DFT results

compound	symmetry	case	method	calculated smallest direct gap [eV]
RbNa2P	Pmmn, orthorhombic	on the lattice of CsNa2P	r²SCAN0	1.517